| Crystal | Space group | System | Method | Remark | Result |
|---|---|---|---|---|---|
| Hf3ZrBi2As2 | P3m1 | P substituting for As (next to 6 Hf), 1 in 8 | OFR2 | - | density of electronic states g(E) within roughly 0.4 eV on either side of the Fermi level 0.319 states/eV per atom |
| N2Zr5 | No. 2 | neutral Zr-site vacancy (site 1 of 3), 28 atoms/cell | HSE06 hybrid DFT | - | density of electronic states g(E) within roughly 0.4 eV on either side of the Fermi level 0.551 states/eV per atom |
| Mo3NbSe7Te | No. 1 | Sc incorporated on the Mo sublattice (next to 5 Se and 1 Te), substitution level 1/6 | r²SCAN+D3(BJ) | - | density of electronic states g(E) within roughly 0.4 eV on either side of the Fermi level 0.557 states/eV per atom |
| Mo3Se6TaTe2 | No. 187 | W incorporated on the Mo sublattice (site 1 of 2), substitution level 1/12 | rVV10 | doubtful: the cells may differ in a second way, such as a distortion that only some of them made, so their differences needn't come from the stated change | density of electronic states g(E) within roughly 0.4 eV on either side of the Fermi level 0.240 states/eV per atom |
| Ge3Sn | No. 160 | P incorporated on the Ge sublattice (next to 4 Ge), x_P = 16.7% | DFT (PBEsol) | - | density of electronic states g(E) within roughly 0.4 eV on either side of the Fermi level 0.192 states/eV per atom |
| Ga4NP2Sb | No. 25 | - | DFT (PBEsol) | - | density of electronic states g(E) within roughly 0.4 eV on either side of the Fermi level 0.175 states/eV per atom |
| Ir3RuSi2 | No. 26 | Fe incorporated on the Ir sublattice (next to 6 Ir, 2 Ru and 5 Si), substitution level 1/12 | HSE06 hybrid DFT | - | density of electronic states g(E) within roughly 0.4 eV on either side of the Fermi level 0.300 states/eV per atom; spin polarization around the Fermi energy 1.47 %; net spin magnetization integrated over the cell 3.725 Bohr magnetons; highest spin magnetic moment among all atomic sites 3.385 Bohr magnetons |
| Hf2Si | No. 140 | Pb incorporated on the Si sublattice, substitution level 1/8 | optB88-vdW | - | density of electronic states g(E) within roughly 0.4 eV on either side of the Fermi level 0.481 states/eV per atom |
| Co2AuTe4 | I41/amd | Se substituting for Te, 1 in 16 | WC | - | density of electronic states g(E) within roughly 0.4 eV on either side of the Fermi level 0.498 states/eV per atom |
| C5Si4W | No. 160 | - | DFT (PBEsol) | - | density of electronic states g(E) within roughly 0.4 eV on either side of the Fermi level 0.214 states/eV per atom |
| Cu6O8Sc | No. 225 | - | r2SCAN meta-GGA | - | density of electronic states g(E) within roughly 0.4 eV on either side of the Fermi level 0.421 states/eV per atom |
| Ni5Si | No. 65 | neutral Ni-site vacancy (site 3 of 3), 36 atoms/cell | r2SCAN meta-GGA | - | density of electronic states g(E) within roughly 0.4 eV on either side of the Fermi level 0.812 states/eV per atom; spin polarization around the Fermi energy -44.14 %; highest spin magnetic moment among all atomic sites 0.506 Bohr magnetons |
| Nb8CN3 | P-3m1 | Cl substituting for N (site 2 of 2), 1 in 12 | r2SCAN meta-GGA | - | density of electronic states g(E) within roughly 0.4 eV on either side of the Fermi level 0.451 states/eV per atom |
| LaTiMnB2 | F222 | - | r2SCAN meta-GGA | - | density of electronic states g(E) within roughly 0.4 eV on either side of the Fermi level 0.627 states/eV per atom; spin polarization around the Fermi energy -6.20 %; highest spin magnetic moment among all atomic sites 2.726 Bohr magnetons |
| GaIr4MgZn2 | No. 123 | - | DFT (PBEsol) | - | density of electronic states g(E) within roughly 0.4 eV on either side of the Fermi level 0.603 states/eV per atom |
| Hf4VGa3 | I4/mcm | - | HSEsol | - | density of electronic states g(E) within roughly 0.4 eV on either side of the Fermi level 0.715 states/eV per atom |